DFT results

| formula | space group | case | functional | remark | result |
|---|---|---|---|---|---|
| Cu$_{2}$Al$_{3}$ | P$\bar{3}$m1, no. 164 | unsupported nanowire of diameter 1.06 nm with its axis along [2$\bar{1}$$\bar{1}$0], made, modeled as a periodic Al$_{15}$Cu$_{10}$ cell of 25 atoms | RPBE on rescaled r²SCAN geometries | run without spin, though it may be magnetic | N(E$_{F}$) 0.398 states/(eV atom) |
| Al$_{3}$Ir | P6$_{3}$/mmc, no. 194 | self-supporting film (orientation (10$\bar{1}$0), thickness 1.2 nm), 10-layer slab, Al-terminated on both sides | DFT (r2SCAN) | partly reconstructed from the ideal cut | N(E$_{F}$) 0.280 states/(eV atom) |
| metallic rhodium (Rh) | Fm$\bar{3}$m, no. 225 | randomly distributed substitutional Sn on Rh sites, defect-to-lattice-site ratio 5.8:100 | DFT (PBEsol) | - | N(E$_{F}$) 1.2 states/(eV atom) |
| Al | Fm-3m | randomly placed Ga atoms on Al sites, 5.8 per 100 lattice sites | LDA on PBEsol geometries | - | N(E$_{F}$) 0.40 states/(eV atom) |
| PtAl | P213 | free-standing 1.22 nm thick (100) film, 10 atomic layers, both faces Al/Pt-terminated and cut 0.92 Å above the next Al/Pt layer, with 4.2 Cl atoms/nm² adsorbed in an ordered layer on the top face | RPBE on rescaled r²SCAN geometries | - | density of states at the Fermi energy per conductor atom 0.238 states/(eV atom) |
| zirconium trialuminide (Al$_{3}$Zr) | I4/mmm, no. 139 | unsupported nanowire of diameter 1.15 nm with its axis along [100], made, D0₂₃ structure, repeat unit Al$_{18}$Zr$_{6}$ (24 atoms) | DFT (r2SCAN) | magnetic here, unlike the bulk, perhaps spuriously; functionals differ widely on its moments; another spin state competes | N(E$_{F}$) 0.478 states/(eV atom) |
| ScAl | Pm$\bar{3}$m, no. 221 | self-supporting film (orientation (100), thickness 1.18 nm), 7-layer slab, Al-terminated on both sides | RPBE on rescaled r²SCAN geometries | - | N(E$_{F}$) 0.356 states/(eV atom) |
| amorphous Ta24Ti36N40 | - | melt-quenched | DFT (PBEsol) | a learned potential made the glass | electronic density of states at the Fermi energy 0.51 states/(eV atom) |
| tantalum phosphide (TaP) | I4$_{1}$md, no. 109 | self-supporting film (orientation (001), thickness 1.14 nm), non-symmetric slab, 8 layers of atoms, tantalum-terminated upper face decorated with ordered fluorine adatoms at an areal density of 9 nm⁻² | PBEsol + non-self-consistent spin-orbit coupling on rescaled r²SCAN geometries | - | density of states at the Fermi energy per conductor atom 0.376 states/(eV atom) |
| ruthenium metal (Ru) | P6$_{3}$/mmc, no. 194 | randomly distributed substitutional Ar on Ru sites, defect-to-lattice-site ratio 6.2:100 | LDA on PBEsol geometries | - | N(E$_{F}$) 0.90 states/(eV atom) |
| copper (Cu) | Fm$\bar{3}$m, no. 225 | randomly distributed substitutional Re on Cu sites, defect-to-lattice-site ratio 12.0:100 | r²SCAN on PBEsol geometries | - | N(E$_{F}$) 0.44 states/(eV atom) |